compound  symmetry  system  functional  remark  result
diamond cubic Si  Fd-3m  Ga on Si's site next to S on Si's site, in its lowest form at each charge  HSE06 hybrid DFT  -  relaxation volume ΔV_rel of the 0 charge state 1.9 Å^3; biaxial strain coefficient of the formation energy, (001) plane, tensile strain positive, charge state q = 0 -15 meV/%; minimum ∂E_form/∂ε over orientations, uniaxial tension along [110] with lateral relaxation, charge state 0 -19 meV/%; strain derivative of the defect formation energy for uniaxial stress along [110] (tensile strain positive), charge state 0, maximum over defect orientations 5 meV/%
monoclinic HfO2  -  Br_O center, charge 0, spin 1/2, on the O site with 3 Hf at a mean 2.08 Å, about C1 symmetry, nucleus: Hf with 7 O at 2.04 to 2.28 Å, 3.05 Å from the atom with the most spin  r²SCAN on HSE06 geometries  -  spin-up minus spin-down electron count in the atom's Voronoi cell 0.173 electrons
diamond-cubic Ge  Fd-3m, No. 227  Ru_Ge center, at the measured lattice, charge -1, spin 1/2, about C3v symmetry, nucleus: Ge with 4 Ge at 2.44 to 2.45 Å, 7.94 Å from the atom with the most spin, mean of 3 alike  HSE06 hybrid DFT  sensitive to the k-mesh; rough, as it's sensitive to the k-mesh; the isotropic part lacks core polarization  smallest-magnitude principal value of the ⁷³Ge hyperfine tensor -11.6 MHz; germanium-73 hyperfine tensor eigenvalue with the middle absolute value -11.8 MHz; ⁷³Ge A-tensor eigenvalue of largest magnitude -12.8 MHz
NiAl  Pm-3m, No. 221  Re in solid solution, rich limits from the elemental reference phases or the onset of spontaneous vacancy formation, neglecting secondary compound phases  r2SCAN meta-GGA  this method missed its lab check  activation energy for Ni-vacancy-mediated diffusion at equilibrium under Ni-rich conditions, referenced to the most stable site 4.66 eV; equilibrium Ea for Ni-vacancy-assisted diffusion from the ground-state site, Al-rich 3.60 eV